Simulation summary

[r²SCAN] Er2O2(SO4) (I-42m): calculated density = 6.97 g/cm3, signed distance to the hull of all other phases (positive above) = 58 meV/atom